DFT results

monoclinic Ti₂ZrMoSe₃S₅ (Cm) | r2SCAN+rVV10 | electronic density of states near the Fermi level (within about 0.4 eV): 0.305 states/eV per atom | spin polarisation near the Fermi level: 65.49 % | maximum site-projected spin moment: 1.398 μ_B | alloy formation enthalpy from the C2/m parent compounds Ti₂ZrMoSe₈ and Ti₂ZrMoS₈: 0.071 meV/atom
triclinic Mg₃ZnSi₄N₈ (P1), point defect O_N (site 2 of 8), 6.25% O-doped | GGA-PBEsol | computed widest DOS gap near the Fermi level EF: 2.692 eV | computed E_LUMO − E_HOMO: 0.000 eV
TaWSi4 (P4/mmm), (110) surface, 4.6 Å film | r2SCAN meta-GGA | work function φ: 4.43 eV
(1 1 0)-oriented tetragonal Ca₄Al₂N surface (I4₁/amd), 8.5 Å slab | r2SCAN meta-GGA | electronic density of states near the Fermi level (within about 0.2 eV): 0.396 states/eV per atom